{"compound": "NbNi4", "space_group": "No. 87", "method": "r2SCAN meta-GGA", "density ρ [g/cm³]": 9.260, "average nearest-neighbor distance [Å]": 2.497, "length of lattice vector a [Å]": 5.751, "c [Å]": 3.553, "mean distance d_avg of the 12 nearest atoms from the Ni site [Å]": 2.549}
{"compound": "Ta2NiAl3", "space_group": "No. 166", "method": "DFT (PBEsol)", "electron-phonon resistivity at 300 K [μΩ-cm]": 23.1}
{"compound": "V4SnB2Se", "space_group": "No. 187", "method": "r2SCAN meta-GGA", "formation energy from the elements [eV atom⁻¹]": -0.46}
{"compound": "CsRbHfBr6", "space_group": "No. 82", "method": "DFT-LDA", "remark": "doubtful: it includes the strain energy of another functional's geometry", "mixing enthalpy with respect to I4/m Rb2HfBr6 and I4/m Cs2HfBr6 [meV per atom]": 1.007}